Simulation summary

C10H6Cl2N2S2 (space group No. 2), at 2 GPa
functional: rVV10
reciprocal of the direction-averaged inverse hole effective mass: 4.195 m_e

ZrIrSi (space group No. 189)
functional: HISS
theoretical band-gap energy: 0.0 eV
lab value: ZrIrSi (C37 (Co2Si type), Pnma): band gap = 0 eV (a metal, no gap)